First-principles data

quadruple perovskite NdCu3Ru4O12 by r²SCAN => stiffness coefficient c11 401 GPa, stiffness coefficient c12 156 GPa, stiffness coefficient c44 75.2 GPa
La2Mn3Cu9As7 (space group P-6) by r²SCAN => stiffness coefficient c11 164 GPa, stiffness coefficient c12 69.5 GPa, stiffness coefficient c13 64.7 GPa, stiffness coefficient c33 183 GPa, stiffness coefficient c44 40.6 GPa
BaSr3Ir (space group P2_1) by r2SCAN+rVV10 => stiffness coefficient c46 0.2 GPa
SmNiSi3 (space group Cmmm) by r²SCAN => stiffness coefficient c44 93.3 GPa, stiffness coefficient c55 81.5 GPa, stiffness coefficient c66 101 GPa
Cu3Nb2O8 (space group P-1) by r²SCAN => stiffness coefficient c44 49.9 GPa, stiffness coefficient c55 73.0 GPa, stiffness coefficient c66 65.9 GPa, stiffness coefficient c14 3.9 GPa, stiffness coefficient c15 -53.5 GPa, stiffness coefficient c16 29.2 GPa
BaPdSnSi2 (space group I4mm) by r²SCAN => stiffness coefficient c11 121 GPa, stiffness coefficient c12 55.6 GPa, stiffness coefficient c13 49.8 GPa, stiffness coefficient c33 113 GPa, stiffness coefficient c44 46.1 GPa, stiffness coefficient c66 38.0 GPa
MgCdO2 (space group Cm) by r²SCAN => stiffness coefficient c46 13.9 GPa
BaSr2Al2As4 (space group C2/m) by r2SCAN+rVV10 => stiffness coefficient c11 81.7 GPa, stiffness coefficient c12 26.8 GPa, stiffness coefficient c13 31.6 GPa, stiffness coefficient c22 94.7 GPa, stiffness coefficient c23 13.3 GPa, stiffness coefficient c33 35.7 GPa